According to r2SCAN, the Si-terminated fluorite NiSi2(111) / 7 atomic planes of N-terminated rock-salt TaN(111) / Si-terminated fluorite NiSi2(111) junction (stack listed bottom to top, 3:4:3 surface unit cells, maximum strain 3%, twist between close-packed rows of successive crystals 30° then 30°, leads aligned) (remark: this method missed its lab check; an idealized interface) has a work of adhesion (between the TaN and the upper NiSi2) of 0.95 J/m².

According to r2SCAN, the bcc Mo(110) / 7 atomic planes of Ta-terminated WC-type TaN(0001) / bcc Mo(110) junction (from bottom to top, 15:14:15 cell coincidence, strain no more than 0.9%, close-packed rows aligned) (remark: this method missed its lab check; an idealized interface; it has moments that may be an artifact) has a work of adhesion (between the TaN and the upper Mo) of 5.78 J/m².

According to PBEsol, the D022 Al3Nb(112) / 7 atomic planes of Ta-terminated rock-salt TaN(111) / D022 Al3Nb(112) junction (stack listed bottom to top, 3:10:3 surface unit cells, maximum strain 1.4%, twist between close-packed rows of successive crystals 28° then 28°, leads aligned) (remark: the same calculation in r2SCAN missed its lab check; an idealized interface; a lower structure may exist) has a work of adhesion (between the TaN and the upper Al3Nb) of 4.18 J/m².

At the r2SCAN level, the Rh2Si-terminated MnP-type RhSi(101) / 4 atomic planes of hcp Ru(0001) / Rh2Si-terminated MnP-type RhSi(101) junction (listed from the bottom up, matched at 3:12:3 surface cells, strained by up to 2.8%, close-packed rows parallel, the two leads twinned) (remark: this method missed its lab check; an idealized interface) shows a work of adhesion (between the Ru and the upper RhSi) of 3.68 J/m².

At the RPBE level, the bcc W(110) / Al-terminated θ-CuAl2(110) junction (written bottom/top, 11:4 surface unit cells matched, mismatch strain up to 2.3%, each crystal twisted by 13° from the previous one (close-packed rows)) (remark: the same calculation in r2SCAN missed its lab check; an idealized interface; a lower structure may exist) shows a work of adhesion (between the lower W and the upper CuAl2) of 3.07 J/m².

At the r2SCAN level, the hcp Ru(0001) / C2/m CuAl(010) junction (written bottom/top, 11:1 surface unit cells matched, mismatch strain up to 2.7%, each crystal twisted by 5° from the previous one (close-packed rows)) (remark: this method missed its lab check; an idealized interface; a lower structure may exist) shows a work of adhesion (between the lower Ru and the upper CuAl) of 4.12 J/m².

At the PBEsol level, the hcp Ru(0001) / Al3-terminated C15 Al2Ca(111) junction (stack given from the bottom up, 4/1 in-plane cell matching, maximum strain 2.2%, parallel close-packed rows) (remark: the same calculation in r2SCAN missed its lab check; an idealized interface) shows a work of adhesion (between the lower Ru and the upper Al2Ca) of 4.56 J/m².

According to RPBE, the coincidence interface of Mo(110) with Ru(0001) (commensurate 15:16 supercell, rotated 24.7°, with Ru strained 3%/0.9%) (remark: the same calculation in r2SCAN missed its lab check; an idealized interface) has a work of adhesion of 4.21 J/m².

At the r2SCAN level, the Mo2N (fcc metal with ordered N in half of its octahedral holes)(001) / bcc Mo(110) junction (written bottom/top, 3:8 surface unit cells matched, mismatch strain up to 2.4%, each crystal twisted by 8° from the previous one (close-packed rows)) (remark: this method missed its lab check; an idealized interface; it has moments that may be an artifact) shows a work of adhesion (between the lower Mo2N and the upper Mo) of 3.71 J/m².

At the r2SCAN level, the rock-salt TiC(001) / bcc Mo(110) junction (written bottom/top, 5:7 surface unit cells matched, mismatch strain up to 1.5%, each crystal twisted by 9° from the previous one (close-packed rows)) (remark: this method missed its lab check; an idealized interface) shows a work of adhesion (between the lower TiC and the upper Mo) of 3.43 J/m².

At the r2SCAN level, the fcc Ag/fcc Cu (111) interface (written bottom/top, 3:4 surface unit cells matched, mismatch strain up to 0.3%, each crystal twisted by 30° from the previous one (close-packed rows)) (remark: this method missed its lab check; an idealized interface) shows a work of adhesion (between the lower Ag and the upper Cu) of 2.04 J/m².

According to r2SCAN, the Si-terminated fluorite CoSi2(111) / 3 atomic planes of Ta-terminated rock-salt TaN(111) / Si-terminated fluorite CoSi2(111) junction (stack listed bottom to top, 9:13:9 surface unit cells, maximum strain 0.4%, twist between close-packed rows of successive crystals 14° then 14°, leads aligned) (remark: this method missed its lab check; an idealized interface) has a work of adhesion (between the TaN and the upper CoSi2) of 4.03 J/m².

According to PBEsol, the fcc Cu(111) / 4 atomic planes of hcp Ti(0001) / hcp Ru(0001) junction (written from the bottom layer up, lattice-matched with 19:13:16 surface cells, strains up to 2.4%, close-packed rows misoriented by 10° at the lower interface and 14° at the upper) (remark: the same calculation in r2SCAN missed its lab check; an idealized interface) has a work of adhesion (between the lower Cu and the Ti) of 3.61 J/m² and a work of adhesion (between the Ti and the upper Ru) of 5.33 J/m².

At the RPBE level, the bcc Mo(110) / FeB-type TiSi(010) junction (written bottom/top, 14:3 surface unit cells matched, mismatch strain up to 1.6%, each crystal twisted by 1° from the previous one (close-packed rows)) (remark: the same calculation in r2SCAN missed its lab check; an idealized interface; a lower structure may exist) shows a work of adhesion (between the lower Mo and the upper TiSi) of 3.22 J/m².

According to r2SCAN+rVV10, the coincidence interface of RhAl(110) with O-terminated α-quartz SiO2(0001) (10:6 heterointerface supercell, azimuthal angle 0°, misfit strain of 0.9% and -1.1% accommodated in SiO2) (remark: the same calculation in r2SCAN missed its lab check; an idealized interface; a lower structure may exist; the partner has distorted; the bare oxygen-rich face may have a lower form) has a work of adhesion of 5.23 J/m².

According to RPBE, the bcc W(110) / Rh2Si-terminated MnP-type RhSi(101) junction (written bottom/top, 11:3 surface unit cells matched, mismatch strain up to 2.2%, each crystal twisted by 4° from the previous one (close-packed rows)) (remark: the same calculation in r2SCAN missed its lab check; an idealized interface) has a work of adhesion (between the lower W and the upper RhSi) of 3.28 J/m².

At the PBEsol level, the C11b MoSi2(110) / 4 atomic planes of bcc Mo(110) / C11b MoSi2(110) junction (listed from the bottom up, matched at 4:10:4 surface cells, strained by up to 0.9%, each crystal's close-packed rows turned from the last one's by 4° then 4°) (remark: the same calculation in r2SCAN missed its lab check; an idealized interface) shows a work of adhesion (between the Mo and the upper MoSi2) of 4.59 J/m².

At the r2SCAN level, the bcc W(110) / C40 VSi2(0001) junction (listed from the bottom up, matched at 10:4 surface cells, strained by up to 0.5%, each crystal's close-packed rows turned from the last one's by 4°) (remark: this method missed its lab check; an idealized interface) shows a work of adhesion (between the lower W and the upper VSi2) of 4.51 J/m².

At the RPBE level, the coherent interface of Al(111) with Ti-terminated TiN(111) (1:1 heterointerface supercell, azimuthal angle 0°, misfit strain of -5.6% and -5.6% accommodated in TiN) (remark: the same calculation in r2SCAN missed its lab check; an idealized interface; the partner is strained, as a thick film wouldn't be) shows a work of adhesion of 3.63 J/m².

According to rev-vdW-DF2, the Si-terminated fluorite NiSi2(111) / one sheet of graphene / Si-terminated fluorite NiSi2(111) junction (listed from the bottom up, matched at 3:7:3 surface cells, strained by up to 0.7%, each crystal's close-packed rows turned from the last one's by 11° then 11°, the two leads aligned, taking the sheet's zigzag rows) (remark: the same calculation in r2SCAN missed its lab check; an idealized interface) has a work of adhesion (between the graphene and the upper NiSi2) of 0.34 J/m².

According to r2SCAN+rVV10, the coherent interface of Ir(111) with Ru(0001) (commensurate 1:1 supercell, rotated 0°, with Ru strained 0.5%/0.5%) (remark: the same calculation in r2SCAN missed its lab check; an idealized interface) has a work of adhesion of 6.35 J/m².

According to PBEsol, the Al-terminated θ-CuAl2(110) / 4 atomic planes of Mo2N (fcc metal with ordered N in half of its octahedral holes)(001) / Al-terminated θ-CuAl2(110) junction (written from the bottom layer up, lattice-matched with 5:6:5 surface cells, strains up to 3.2%, close-packed rows misoriented by 16° at the lower interface and 16° at the upper) (remark: the same calculation in r2SCAN missed its lab check; an idealized interface; a lower structure may exist) has a work of adhesion (between the Mo2N and the upper CuAl2) of 2.35 J/m².

At the PBEsol level, the fcc Ir(111) / 1 atomic plane of rock-salt TiN(001) / fcc Ir(111) junction (stack listed bottom to top, 16:11:16 surface unit cells, maximum strain 2.4%, twist between close-packed rows of successive crystals 4° then 4°, leads aligned) (remark: the same calculation in r2SCAN missed its lab check; an idealized interface) shows a work of adhesion (between the TiN and the upper Ir) of 2.51 J/m².

According to RPBE, 7 atomic planes of N-terminated cubic (rock-salt) TiN(111) sandwiched between two fcc Rh(111) electrodes (lowest layer named first, shared in-plane supercell holding 9:7:9 surface cells, peak strain 1.2%, angle between close-packed rows across the lower interface 19°, across the upper 19°, metal on the two sides in twinned orientations) (remark: the same calculation in r2SCAN missed its lab check; an idealized interface) has a work of adhesion (between the TiN and the upper Rh) of 1.24 J/m².